formula	symmetry	system	theory	remark	result
calcium molybdenum telluride CaMo6Te8	R-3	-	r2SCAN+rVV10	-	ħω_p (intraband, unscreened) 1.10 eV; smallest principal value of unscreened ħω_p 0.79 eV; energy of the lowest-lying plasmon 19.22 eV; solar absorptance at zero transmittance 60 %; light transmittance τv of a 10 nm layer 29 %; bandwidth of hyperbolic dispersion 0.00 eV
Pa3TeI7	P3m1	-	r2SCAN+rVV10	-	saturation magnetization 0.16 T
yttrium nickel germanide Y2Ni3Ge2	C2/m	-	r²SCAN	-	single-crystal elastic constant C44 62.5 GPa; single-crystal elastic constant C55 42.4 GPa; single-crystal elastic constant C66 55.0 GPa; single-crystal elastic constant C15 -1.8 GPa; single-crystal elastic constant C25 -18.1 GPa; single-crystal elastic constant C35 13.0 GPa
Zn-Sn-Bi compound ZnSnBi2	I-42d	-	r2SCAN+rVV10	-	computed E_gap 0.00 eV
Ag15InSn4	P4/mmm	119Sn Mössbauer spectrum	r²SCAN	-	mean isomer shift δ with respect to CaSnO3 or SnO2 2.14 mm/s
Ti-Ni-Zn compound Ti3Ni2Zn3	P-62m	-	r²SCAN	-	interband ε2 at 0.5 eV 84; interband ε2 at 0.75 eV 37; interband ε2 at 1 eV 29; interband ε2 at 1.25 eV 34; interband ε2 at 1.5 eV 32; interband ε2 at 2 eV 22
K3SiSe3	C2/m	-	HSE	-	computed smallest valence-to-conduction band separation at the same k-point 3.76 eV; computed band-gap energy (incl. SOC) 3.63 eV
lithium mercury uranium chloride LiHgUCl6	P312	-	HSE	-	computed smallest valence-to-conduction band separation at the same k-point 1.59 eV
bismuth tantalum sulfide Bi2Ta3S6	P63/mcm	-	r²SCAN	-	lightness in the CIE L*a*b* color space 64; CIE a* 5; b* (CIELAB color) -2; metric chroma C*ab 5
strontium palladium aluminum germanide Sr2Pd4AlGe3	P-4m2	-	r²SCAN	-	lightness in the CIE L*a*b* color space 86; CIE a* -3; b* (CIELAB color) 14; metric chroma C*ab 14
lanthanum magnesium ruthenium oxide La2MgRuO6	R-3	-	r²SCAN	-	single-crystal elastic constant C11 284 GPa; single-crystal elastic constant C12 125 GPa; single-crystal elastic constant C13 108 GPa; single-crystal elastic constant C33 255 GPa; single-crystal elastic constant C44 65.5 GPa; single-crystal elastic constant C14 1.1 GPa
Fe-Rh-Pt compound Fe2Rh3Pt4	C2/m	-	r²SCAN	-	shortest Fe–Rh bond length 2.65 Å; shortest Rh–Pt bond length 2.69 Å; Pt–Pt nearest-neighbor distance 2.71 Å
La-Pt-Ag compound La4PtAg3	Pmm2	-	r²SCAN	-	mean atomic volume 27.9 Å³ per atom
Zr-Ni-Ga compound Zr2Ni6Ga	P-3m1	-	r²SCAN	-	bandwidth of hyperbolic dispersion 0.00 eV; average interband contribution to Im(ε) in the 800–2500 nm range 45
Mg-Ir-Pt compound Mg8IrPt2	C2/m	-	r²SCAN	-	intraband plasma frequency 5.18 eV; RMS Fermi velocity 7.37 ×10⁵ m/s; ρ0λ product 14.5 ×10⁻¹⁶ Ω m²; minimum plasma energy ħω_p 4.43 eV; Drude plasma energy (maximum over directions) 5.59 eV; resistivity–mean free path product along the best axis 12.5 ×10⁻¹⁶ Ω m²
La2Ga3Sn3	Pmmm	-	r²SCAN	-	avg. Bader vol. (La) 22.6 Å^3; avg. Bader vol. (Ga) 22.6 Å^3; avg. Bader vol. (Sn) 28.8 Å^3
indium chromium oxide InCrO3	Pnma	-	r2SCAN+U	-	5s-projected electron count per In site in the occupied bands 0.6; band center ε_5s − E_VBM of occupied In states -5.58 eV; 5p-projected electron count per In site in the occupied bands 0.7; band center ε_5p − E_VBM of occupied In states -4.15 eV; 3d-projected electron count per Cr site in the occupied bands 4.1; band center ε_3d − E_VBM of occupied Cr states -2.14 eV
Ca-Sc-Pd compound CaScPd	P4/nmm	-	r²SCAN	metallic, and in good metals electrons carry most of the heat	bulk-to-shear modulus ratio 3.54; vl 3.99 km/s; speed of sound (transverse waves) 1.81 km/s; average speed of sound 2.04 km/s; ΘD 207 K; minimum phonon thermal conductivity 0.49 W/m-K
potassium copper vanadium telluride K2Cu2VTe4	C222	-	r2SCAN+rVV10	-	magnetic moment 0.11 μ_B/atom
Mo-Ni-Au compound MoNi2Au	P4/mmm	-	r²SCAN	-	electric field gradient Vzz at Mo 1.94 ×10²¹ V/m²; asymmetry parameter of the electric field gradient at Mo 0.00; magnitude of the Mo quadrupole coupling constant 1.03 MHz; Mo NQR frequency ν_NQR (highest line) 0.310 MHz; electric field gradient Vzz at Ni -0.37 ×10²¹ V/m²; asymmetry parameter of the electric field gradient at Ni 0.00
C13H13BrN2O5	P21	-	r2SCAN+rVV10 shifted to the HSE06 gap	-	zero-frequency electronic refractive index 1.73; high-frequency dielectric constant 3.00; n at 589 nm 1.77; long-wavelength refractive-index anisotropy 0.167; birefringence Δn at 589 nm 0.181; Abbe value 26
CsBe2MoF8	R-3	-	r2SCAN+U	-	ΔHf -3.23 eV per atom
sodium barium ruthenium oxide Na2Ba4Ru2O11	Amm2	-	r²SCAN	-	CBM effective mass 9.00 m_e
YCrGeO5	Pbam	-	r2SCAN+U	-	avg. Bader vol. (Y) 12.3 Å^3; avg. Bader vol. (Cr) 7.3 Å^3; avg. Bader vol. (Ge) 7.2 Å^3; avg. Bader vol. (O) 12.3 Å^3
Ga4Bi	Imma	-	r²SCAN	-	volume-normalized absorption cross section of a small nanosphere in water (400–700 nm) 4.3 μm²/μm³; volume-normalized absorption cross section of a small nanosphere in water (700–1350 nm) 1.4 μm²/μm³
Zr3AuO	Cmcm	-	r²SCAN	-	4d-projected electron count per Zr site in the occupied bands 3.0; DOS-weighted average of E − EF over occupied Zr 4d states -2.26 eV; 5d-projected electron count per Au site in the occupied bands 9.4; DOS-weighted average of E − EF over occupied Au 5d states -5.56 eV; 2p-projected electron count per O site in the occupied bands 4.8; DOS-weighted average of E − EF over occupied O 2p states -7.34 eV
lanthanum copper silicide LaCu9Si4	I4/mcm	-	r²SCAN	-	average interband contribution to Im(ε) in the 800–2500 nm range 38
PtGeO4	C2/m	-	r2SCAN+rVV10	-	single-crystal elastic constant C46 -68.2 GPa
barium zirconium oxide Ba2Zr2O5	Imma	-	r²SCAN	-	bulk modulus 121 GPa
CaY2Pd3Al3	Amm2	-	r²SCAN	-	Ca 3d PDOS at EF (states/eV/Ca atom) 0.39; Y 4d PDOS at EF (states/eV/Y atom) 0.83; Pd 4d PDOS at EF (states/eV/Pd atom) 0.19; Al 3p PDOS at EF (states/eV/Al atom) 0.63
Cu2GeTeSe2	Imm2	-	r²SCAN	-	avg. Bader vol. (Cu) 15.6 Å^3; avg. Bader vol. (Ge) 18.6 Å^3; avg. Bader vol. (Te) 33.9 Å^3; avg. Bader vol. (Se) 27.7 Å^3
Ta-Ru-Al compound Ta5Ru6Al	Immm	-	r²SCAN	-	interband ε2 at 3 eV 25; interband ε2 at 5 eV 16